compound, symmetry, method, result
Na2PdI6, I4/mmm, DFT (r2SCAN), ρ 4.530 g cm⁻³; mean NN distance 2.964 Å; cell length a 8.716 Å; cell parameter along the c axis 8.819 Å; mean distance d_avg of the 8 nearest atoms from the Na site 3.814 Å
Mo2SSe3, P-6m2, PBE+D3(BJ), ρ 6.684 g cm⁻³; mean NN distance 2.496 Å; cell length a 3.244 Å; cell parameter along the c axis 25.14 Å